DFT results

| crystal | symmetry | case | theory | remark | result | measured |
|---|---|---|---|---|---|---|
| tetragonal Na<sub>3</sub>CoO<sub>2</sub> | No. 136 | - | PBEsol | - | max. atomic spin moment m<sub>s</sub> 1.640 μ_B | - |
| (11-20) trigonal Fe<sub>2</sub>Co<sub>2</sub>PtNi surface | No. 164 | 8.1 Å film | HSE06 | - | max. atomic spin moment m<sub>s</sub> 3.438 μ_B | - |
| monoclinic Sr<sub>4</sub>In<sub>8</sub>O<sub>15</sub>N | No. 6 | - | r²SCAN | - | max. atomic spin moment m<sub>s</sub> 0.747 μ_B | - |
| hexagonal CuAuO<sub>2</sub> | No. 194 | - | HISS | - | max. atomic spin moment m<sub>s</sub> 1.043 μ_B | - |
| Li2Cu2TeO6 | C2/m | Hg substituting for Li, 1 in 8 | r²SCAN | doubtful | max. atomic spin moment m<sub>s</sub> 0.614 μ_B | - |
| double perovskite strontium aluminum tantalate | - | Sc at the Ta position (Sc<sub>Ta</sub>), 1 in 4 | r²SCAN | - | max. atomic spin moment m<sub>s</sub> 0.181 μ_B | - |
| orthorhombic PuI<sub>3</sub> (plutonium(III) iodide) | No. 63 | 2D slab, 2 layers | MVS | - | max. atomic spin moment m<sub>s</sub> 4.995 μ_B | - |
| Al3P2As | P3m1 | neutral As vacancy, 24-atom cell | r²SCAN | - | max. atomic spin moment m<sub>s</sub> 0.070 μ_B | - |
| (11-20) rhombohedral La<sub>2</sub>ZnCrO<sub>6</sub> surface | No. 148 | 5.5 Å film | HSEsol | doubtful: the result may have an error that comes from the set-up or the analysis | max. atomic spin moment m<sub>s</sub> 1.685 μ_B | - |
| tetragonal Cs<sub>3</sub>MnF<sub>7</sub> | No. 127 | - | r2SCAN+rVV10 | - | max. atomic spin moment m<sub>s</sub> 2.569 μ_B | - |
| triclinic CsH<sub>2</sub>N | No. 1 | neutral Cs-site vacancy (V<sub>Cs</sub>), 52-atom cell | PBEsol | doubtful: the result may have an error that comes from the set-up or the analysis | max. atomic spin moment m<sub>s</sub> 0.048 μ_B | - |
| monoclinic LaMnF<sub>5</sub> | No. 15 | - | mBEEF | not the ground state | max. atomic spin moment m<sub>s</sub> 4.650 μ_B | - |
| rhombohedral Ag<sub>2</sub>MnSnBr<sub>6</sub> | No. 148 | - | PBEsol+SOC | - | max. atomic spin moment m<sub>s</sub> 4.325 μ_B; largest orbital moment magnitude on any atom 0.013 μ_B | - |
| Tl2RuCl2Br4 | C2/m | (110) surface plane, 22.6 Å film | r²SCAN | - | max. atomic spin moment m<sub>s</sub> 1.417 μ_B | - |
| (101) tetragonal Rh<sub>4</sub>CoAl<sub>5</sub> surface | No. 123 | 11.6 Å film | r²SCAN | - | max. atomic spin moment m<sub>s</sub> 0.963 μ_B; near-Fermi-level density of states (DOS, window half-width ≈ 0.2 eV) 0.402 states/eV per atom; near-E<sub>F</sub> spin polarization 15.90 % | - |
| FeCuSbAsO6 | R3 | - | PBEsol | - | max. atomic spin moment m<sub>s</sub> 1.812 μ_B | - |
| CoPd7 | Fm-3m | - | r²SCAN | - | max. atomic spin moment m<sub>s</sub> 2.398 μ_B | - |
| triclinic KMnCl<sub>3</sub> (potassium manganese trichloride) | No. 2 | - | r²SCAN | - | max. atomic spin moment m<sub>s</sub> 4.380 μ_B | KMnCl3 (orthorhombic, Pnma): ordered moment = 3.78 μB (for Mn, 1.4 K) |
| monoclinic Fe<sub>3</sub>CoPd<sub>2</sub>Ni<sub>6</sub> | No. 6 | neutral Co on the Pd site (Co<sub>Pd</sub>) (next to 4 Fe, 6 Ni and 2 Pd), 24-atom cell | HSEsol | - | max. atomic spin moment m<sub>s</sub> 3.506 μ_B | - |
| PaCl4 | I41/amd | (001) surface, 9.4 Å film | HISS | - | max. atomic spin moment m<sub>s</sub> 0.915 μ_B | - |
| monoclinic Rb<sub>4</sub>K<sub>8</sub>Tl<sub>4</sub>SeCl<sub>15</sub> | No. 8 | - | TASK | - | max. atomic spin moment m<sub>s</sub> 0.461 μ_B | - |
| CrSiTe3 | R-3 | sheet, 1 layer | HSE06 | - | max. atomic spin moment m<sub>s</sub> 3.441 μ_B | - |
| orthorhombic Ca<sub>3</sub>FeN<sub>3</sub> | No. 63 | - | HSE06 | - | max. atomic spin moment m<sub>s</sub> 2.384 μ_B | - |
| orthorhombic RbCu<sub>2</sub>VS<sub>4</sub> | No. 40 | P at the S position (P<sub>S</sub>) (next to 2 Cu and 1 V), 1 in 16 | M08-HX | doubtful: the result may have an error that comes from the set-up or the analysis | max. atomic spin moment m<sub>s</sub> 0.343 μ_B | - |
| orthorhombic Sr<sub>4</sub>FeSbO<sub>8</sub> | No. 65 | - | r2SCAN+rVV10 | not the ground state | max. atomic spin moment m<sub>s</sub> 4.026 μ_B | - |
| NiCl2 | P63mc | sheet, 2 layers | HSE06 | - | max. atomic spin moment m<sub>s</sub> 1.604 μ_B | - |
| Rb2AgFeF6 | Fm-3m | Hg substituting for Ag, 1 in 4 | r²SCAN | not the ground state | max. atomic spin moment m<sub>s</sub> 4.231 μ_B | - |
| NiF4 | P-1 | - | r²SCAN | - | max. atomic spin moment m<sub>s</sub> 1.750 μ_B | - |
| L12 Fe3Ga | Pm-3m | - | HSE06 | - | max. atomic spin moment m<sub>s</sub> 2.987 μ_B | Fe3Ga (Fm-3m): ordered moment = 1.5 μB (for Fe, 298 K, site A) |
| (001) tetragonal cerium orthoniobate surface | - | 5.6 Å film | TASK | - | max. atomic spin moment m<sub>s</sub> 0.993 μ_B | - |
| trigonal CeAl<sub>2</sub>Ge<sub>2</sub> | No. 164 | neutral Ce-site vacancy (V<sub>Ce</sub>), 30-atom cell | AM05 | - | max. atomic spin moment m<sub>s</sub> 0.707 μ_B | - |
| tetragonal EuHCl (europium hydride chloride) | No. 129 | - | LDA+U | - | max. atomic spin moment m<sub>s</sub> 6.745 μ_B | - |